First-principles data

[r²SCAN+U] monoclinic Li4CrSbO6 [C2, #5]: net magnetic moment μ = 0.00 Bohr magnetons per atom
[r²SCAN] Y2Cu2Ga [Immm]: net magnetic moment μ = 0.13 Bohr magnetons per atom
[r²SCAN+rVV10] CeOAt [P4/nmm]: net magnetic moment μ = 0.00 Bohr magnetons per atom
[r²SCAN] NaMgNiIO6 [P312]: net magnetic moment μ = 0.00 Bohr magnetons per atom
[r²SCAN+rVV10] tetragonal Rb2TlNbCl6 [I4/m, #87]: net magnetic moment μ = 0.00 Bohr magnetons per atom
[r²SCAN] tetragonal Zr5Fe4Ag [P4/mmm, #123]: net magnetic moment μ = 0.00 Bohr magnetons per atom
[r²SCAN+U] Ag3Cu2F7 [I4/mmm]: net magnetic moment μ = 0.00 Bohr magnetons per atom
[r²SCAN] tetragonal Na2MnGaS4 [I-4, #82]: net magnetic moment μ = 0.00 Bohr magnetons per atom
[r²SCAN] NiZr2Se4 [C2/m]: net magnetic moment μ = 0.00 Bohr magnetons per atom
[r²SCAN] orthorhombic Y3In2Al [Cmmm, #65]: net magnetic moment μ = 0.00 Bohr magnetons per atom
[r²SCAN] rhombohedral PuWO6 [R-3, #148]: net magnetic moment μ = 0.00 Bohr magnetons per atom
[r²SCAN] hexagonal TiCoSi [P-62m, #189]: net magnetic moment μ = 0.00 Bohr magnetons per atom
[r²SCAN] trigonal gadolinium dioxymonocyanamide (Gd2O2(CN2)) [P-3m1, #164]: net magnetic moment μ = 0.00 Bohr magnetons per atom
[r²SCAN] monoclinic Gd3NbO7 [Pc, #7]: net magnetic moment μ = 0.00 Bohr magnetons per atom
[r²SCAN+U] monoclinic CuScF5 [C2/c, #15]: net magnetic moment μ = 0.00 Bohr magnetons per atom
[r²SCAN] V6AuSb [Pm-3]: net magnetic moment μ = 0.00 Bohr magnetons per atom
[r²SCAN] monoclinic Na3LiPu2S6 [C2/m, #12]: net magnetic moment μ = 0.67 Bohr magnetons per atom
[r²SCAN+rVV10] orthorhombic Sr8As3P2 [Cmmm, #65]: net magnetic moment μ = 0.07 Bohr magnetons per atom
[r²SCAN] trigonal V10Ga6N [P-31m, #162]: net magnetic moment μ = 0.02 Bohr magnetons per atom
[r²SCAN+U] monoclinic LiAg2PuO4 [P2/m, #10]: net magnetic moment μ = 0.00 Bohr magnetons per atom
[r²SCAN] monoclinic NaLiRhO3 [C2/m, #12]: net magnetic moment μ = 0.17 Bohr magnetons per atom
[r²SCAN] tetragonal FePd9Bi2 [P4/mmm, #123]: net magnetic moment μ = 0.36 Bohr magnetons per atom
[r²SCAN+U] monoclinic RbCa2PuCl8 [P2/m, #10]: net magnetic moment μ = 0.42 Bohr magnetons per atom
[r²SCAN] orthorhombic WCoSi [Pnma, #62]: net magnetic moment μ = 0.00 Bohr magnetons per atom